Simulation summary

PET-OMat-S (machine-learned potential) run on BaPtGaSn2 in I4mm finished: lowest ω_opt(Γ) (< 0 if imaginary) = 61.91 cm^-1
PBEsol run on magnesium sulfide in P6_3mc finished: theoretical E_gap = 3.32 eV
PBEsol run on HfLi2Se5Sr2 in C2/m, ε_biax = -0.5% in the (001) plane finished: mean atomic volume = 23.5 A^3/atom
PBEsol+D3(BJ)-ATM run on chalcopyrite magnesium silicon arsenide, pressurized to 2 GPa (remark: doubtful) finished: static ε_r = 12.1
r²SCAN run on As4B4InN in R3m finished: hole effective mass (harmonic mean over directions) = 0.293 mₑ
PBEsol run on AlGaSSe2 in Cc, ε_biax = -1.5% in the (001) plane (remark: without LO-TO splitting) finished: maximum zone-center phonon frequency (no LO-TO splitting) = 474 cm^-1
PBEsol run on karelianite (vanadium sesquioxide) finished: net magnetic moment μ = 0.44 μ_B/atom
LDA run on BiCa4ISSe in I-4m2 finished: G_Hill = 29.64 GPa, VRH Young's modulus = 72.90 GPa, maximum zone-centre phonon frequency ω_max of the modelled cell = 233.1 cm^-1, isotropic Poisson ratio (VRH) = 0.230, aggregate compressional wave velocity V_P = 4.303 km s⁻¹, S-wave velocity of the polycrystalline material = 2.548 km s⁻¹
PBEsol run on RbYS2 in R-3m, on the lattice of CsYS2 (remark: without LO-TO splitting) finished: maximum zone-center phonon frequency (no LO-TO splitting) = 257 cm^-1
r²SCAN run on Rh2Sn2Sr in Fmmm finished: lattice parameter along the a axis = 6.276 Å, cell length b = 6.278 Å, length of lattice vector c = 11.51 Å, crystallographic density D_x = 7.771 g/cc, mean nearest-neighbour (NN) spacing = 2.778 Å, average nearest-neighbor distance around Sr (CN = 16) = 3.562 Å
HSE06 run on GePb5Sn2 in Cmm2, ε_biax = +3% in the (001) plane finished: theoretical E_gap = 0.00 eV
SCAN+rVV10 run on Cs2HgGeSe4 in I-42m (remark: doubtful) finished: electron effective mass = 0.50 mₑ
r2SCAN+SOC run on AuGe4Ni4PdRh2 in I4mm, ε_biax = +0.8% in the (001) plane finished: mean atomic volume = 13.5 A^3/atom
PBEsol run on Al2Cu2Pd2TiZr in P-4m2 finished: lowest ω_opt(Γ) (< 0 if imaginary) = 42.86 cm^-1, phonon-limited basal-plane resistivity at 300 K = 48.77 μΩ·cm, c-axis resistivity due to electron-phonon scattering at 300 K = 53.57 μΩ·cm, dimensionless electron–phonon coupling λ_el-ph = 0.447, electron mean free path λ (300 K) = 3.992 nm
M05-2X run on Mg3S3Se2Zn2 in R3m finished: theoretical smallest valence-to-conduction band gap at the same k-point = 5.547 eV
SevenNet-0 (machine-learned potential) run on O8PSr3V in R3m finished: lowest ω_opt(Γ) (< 0 if imaginary) = -105.9 cm^-1
vdW-DF3-opt2 run on LaMgNO in Pmc2_1 (remark: doubtful) finished: hole effective mass (harmonic mean over directions) = 1.005 mₑ
HSE06 run on B20 rhodium silicide in P2_13 finished: theoretical E_gap = 0.00 eV
PET-OMat-S (machine-learned potential) run on AlAsGa2Sb2 in P3m1 (remark: without LO-TO splitting) finished: maximum zone-center phonon frequency (no LO-TO splitting) = 317 cm^-1
WC run on Nb3Rh in Pm-3n finished: D(E) averaged from about 0.2 eV below to about 0.2 eV above E_F = 0.794 states/eV per atom
r²SCAN run on TiMo6 in R-3m, on the lattice of VMo6 finished: phonon-limited basal-plane resistivity at 300 K = 5.903 μΩ·cm, c-axis resistivity due to electron-phonon scattering at 300 K = 7.415 μΩ·cm, dimensionless electron–phonon coupling λ_el-ph = 0.246, electron mean free path λ (300 K) = 15.88 nm
LDA run on AsB5N4 in I-4 finished: hole effective mass (harmonic mean over directions) = 0.627 mₑ
MACE-MPA-0 (machine-learned potential) run on AlAs3GaIn in Cc finished: ΔE_f = -0.35 eV per atom
rVV10 run on S2SeSn2Te in P3m1 finished: ΔE_f = -0.30 eV per atom